Calculated properties

compound & system & functional & remark & result \\
\hline
amorphous In-Zn oxide (In:Zn = 1:3) & Zn atom (bonded to 4 O; 3.69 Å from the defect) at an O vacancy (charge 0; the missing O was bonded to 2 In and 1 Zn; nearest metals Zn at 1.2 Å, In at 1.9 Å, In at 2.1 Å, Zn at 3.2 Å and Zn at 3.4 Å) & DFT-r2SCAN & such values missed their lab check; a learned potential made the glass; the sign means little, as η is near 1 & ⁶⁷Zn NQCC (C_Q) -23.5 MHz; η$_Q$ 0.95 \\
amorphous In-Ga-Zn-O (In:Ga:Zn = 2:1:3) & Zn atom (bonded to 4 O; 3.48 Å from the defect) at an O vacancy (charge +2; the missing O was bonded to 2 In and 2 Zn; nearest metals In at 2.4 Å, In at 2.4 Å, Zn at 2.6 Å, Zn at 3.4 Å and Zn at 3.5 Å) & LAK on r²SCAN geometries & such values missed their lab check; a learned potential made the glass & ⁶⁷Zn NQCC (C_Q) 27.9 MHz \\
amorphous Ga-Zn oxide (Ga:Zn = 1:1) & Zn atom (bonded to 5 O at 1.96 to 2.34 Å), defect-free, quenched sample 4 & LAK on r²SCAN geometries & such values missed their lab check; a learned potential made the glass & ⁶⁷Zn NQCC (C_Q) 15.1 MHz \\
amorphous indium zinc oxide with an atomic In:Zn ratio of 2:1 & Zn atom (bonded to 4 O; 3.32 Å from the defect) at an O vacancy (charge +2; the missing O was bonded to 3 In; nearest metals In at 2.0 Å, In at 2.3 Å, Zn at 3.3 Å, In at 3.3 Å and In at 3.6 Å) & DFT-r2SCAN & such values missed their lab check; a learned potential made the glass; the structure isn't a minimum in HSE06; includes a lasting rearrangement of the glass & ⁶⁷Zn NQCC (C_Q) -16.7 MHz; η$_Q$ 0.58 \\
amorphous In-Zn oxide (In:Zn = 1:2) & Zn atom (bonded to 5 O; 3.51 Å from the defect) at interstitial H (charge -1; as H on metal; nearest metals Zn at 1.6 Å, In at 1.8 Å, Zn at 2.3 Å, Zn at 3.3 Å and In at 3.4 Å) & DFT-r2SCAN & such values missed their lab check; a learned potential made the glass; usually not the lowest form at this charge & ⁶⁷Zn NQCC (C_Q) -18.0 MHz; η$_Q$ 0.29 \\
amorphous In-Ga-Zn oxide (In:Ga:Zn = 1:3:6) & Zn atom (bonded to 4 O; to 5 O without the defect; 3.82 Å from the defect) at interstitial H (charge -1; as H on metal; nearest metals Zn at 1.7 Å, Zn at 1.7 Å, Ga at 2.9 Å, Zn at 3.1 Å and Ga at 3.4 Å) & HSE06 on r²SCAN geometries & such values missed their lab check; a learned potential made the glass; usually not the lowest form at this charge & ⁶⁷Zn NQCC (C_Q) 50.0 MHz \\
amorphous In-Ga-Zn-O (In:Ga:Zn = 1:1:4) & Zn atom (bonded to 4 O; 3.89 Å from the defect) (the higher in coupling of 2 such) at an O vacancy with one H 4.2 Å away (charge -1; as H on metal; the missing O was bonded to 1 In and 3 Zn; the metals nearest to the vacant site are Ga at 1.5 Å, In at 1.8 Å, Zn at 2.5 Å, Zn at 2.6 Å and Zn at 3.3 Å) & LAK on r²SCAN geometries & such values missed their lab check; a learned potential made the glass; metals trap two of the electrons, and in HSE06 such forms are almost never as stable as charge +1 & ⁶⁷Zn NQCC (C_Q) -21.8 MHz \\
amorphous In-Ga-Zn-O (In:Ga:Zn = 5:1:6) & Zn atom (bonded to 4 O; 3.15 Å from the defect) at an O vacancy holding one H (charge -1; as H on metal; the missing O was bonded to 3 In and 1 Zn; nearest metals Zn at 1.7 Å, In at 1.9 Å, In at 2.7 Å, Zn at 3.1 Å and In at 3.2 Å) & DFT-r2SCAN & such values missed their lab check; a learned potential made the glass; metals trap two of the electrons, and in HSE06 such forms are almost never as stable as charge +1 & ⁶⁷Zn NQCC (C_Q) -16.0 MHz; η$_Q$ 0.88 \\
amorphous gallium zinc oxide with an atomic Ga:Zn ratio of 1:5 & Zn atom (bonded to 4 O; 3.86 Å from the defect) at interstitial H (charge -1; as a hydroxyl; nearest metals Zn at 2.5 Å, Zn at 2.5 Å, Zn at 3.3 Å, Zn at 3.4 Å and Zn at 3.6 Å) & HSE06 on r²SCAN geometries & such values missed their lab check; a learned potential made the glass; it may ionize in a larger cell; metals trap two of the electrons, and in HSE06 such forms are almost never as stable as charge +1 & ⁶⁷Zn NQCC (C_Q) 21.4 MHz \\
amorphous In-Zn oxide (In:Zn = 1:5) & Zn atom (bonded to 4 O at 1.94 to 2.11 Å), defect-free, quenched sample 5 & LAK on r²SCAN geometries & such values missed their lab check; a learned potential made the glass & ⁶⁷Zn NQCC (C_Q) -19.3 MHz \\
amorphous In-Ga-Zn-O (In:Ga:Zn = 2:1:2) & Zn atom (bonded to 4 O; 2.36 Å from the defect) at an O vacancy holding two H (charge 0; as two H on metals; the missing O was bonded to 3 In and 1 Zn; nearest metals In at 2.0 Å, Zn at 2.1 Å, In at 2.2 Å, In at 2.3 Å and Zn at 3.6 Å) & HSE06 on r²SCAN geometries & such values missed their lab check; a learned potential made the glass & ⁶⁷Zn NQCC (C_Q) -23.5 MHz \\
amorphous Ga-Zn oxide (Ga:Zn = 1:2) & Zn atom (bonded to 4 O at 1.95 to 2.05 Å), defect-free, quenched sample 4 & r²SCAN with semicore states & such values missed their lab check; a learned potential made the glass & ⁶⁷Zn NQCC (C_Q) 26.1 MHz \\